First-principles data

Na₃Sc₃IrO₈ (sodium scandium iridium oxide) (space group R3̄m) by r²SCAN → average volume per atom 12.2 Å³/atom
Ca-Ni-In compound Ca₂NiIn₂ (space group C2/m) by r²SCAN → average volume per atom 25.1 Å³/atom